First-principles data

[r2SCAN+rVV10] silver zinc tin sulfide (103) covered by hexagonal cadmium sulfide (10-10): ideal work of separation = 0.58 J/m2, shortest interatomic distance across the interface = 2.32 Å, interface dipole potential step ΔV = -0.07 eV
[r2SCAN+rVV10] La4O4Se3(100) covered by Ag2BaSnS4(010): ideal work of separation = 0.38 J/m2, shortest interatomic distance across the interface = 2.61 Å, interface dipole potential step ΔV = 1.22 eV
[r2SCAN+rVV10] gallium phosphide (111)B covered by yttrium oxyfluoride (0001): ideal work of separation = 0.53 J/m2, shortest interatomic distance across the interface = 1.89 Å, interface dipole potential step ΔV = -0.61 eV
[r2SCAN+rVV10] cobalt(0001) bonded to orthorhombic perovskite-type calcium zirconate (001) (remark: this method failed a lab check: a work of adhesion's change between two substrates): ideal work of separation = 1.41 J/m2, Wad (capped at 2γ_metal) = 1.41 J/m2, contact angle θ = 117 degrees
[r2SCAN+rVV10] calcium chromate (101) covered by Hf2Te(100) (remark: this method failed a lab check: work of separation): ideal work of separation = 2.42 J/m2
[r2SCAN+rVV10] Pm-3m SrTiO3(110) on R-3m SrCN2(01-12): ideal work of separation = 1.31 J/m2, shortest interatomic distance across the interface = 2.21 Å, interface dipole potential step ΔV = 1.48 eV
[r2SCAN+rVV10] P-4m2 InGaAs2(100) [zincblende (110)] on I-4 ZnGa2Te4(100): ideal work of separation = 0.41 J/m2, shortest interatomic distance across the interface = 2.59 Å, interface dipole potential step ΔV = -0.14 eV
[r2SCAN+rVV10] AgYTe2(001) covered by SrMg2N2(10-11): ideal work of separation = 0.65 J/m2, shortest interatomic distance across the interface = 2.12 Å, interface dipole potential step ΔV = -1.28 eV
[r2SCAN+rVV10] lead(111) bonded to MnP-type nickel monosilicide (210): ideal work of separation = 1.59 J/m2, Wad (capped at 2γ_metal) = 0.93 J/m2, contact angle θ = 0 degrees, interface spacing = 1.89 Å
[r2SCAN+rVV10] YbPd(110) covered by nickel subsulfide (01-12): ideal work of separation = 2.49 J/m2, shortest interatomic distance across the interface = 2.39 Å, Φ(film) − Φ(substrate) = 2.07 eV
[r2SCAN+rVV10] CuPN2(110) covered by lanthanum tristannide (110) (remark: this method failed a lab check: work of separation): ideal work of separation = 1.82 J/m2
[r2SCAN+rVV10] Pnnm RuSb2(110) on F-43m TiPtSn(110): ideal work of separation = 1.90 J/m2, shortest interatomic distance across the interface = 2.54 Å, interface dipole potential step ΔV = -0.08 eV